Formula  Symmetry  System  Method  Result
Ni₅Pd₄CoFe  Cm  -3% biaxial strain parallel to (001)  r²SCAN  density of states within about 0.4 eV of the Fermi level 0.824 states/eV per atom; spin polarisation near the Fermi level -66.05 %; largest spin moment on one atom 3.233 μB; energy relative to the unstrained cell 19.81 meV/atom; mean in-plane stress, positive in tension -8.565 GPa
PbCo₅Ge  P4/mmm  -  DFT-LDA  theoretical band gap 0.00 eV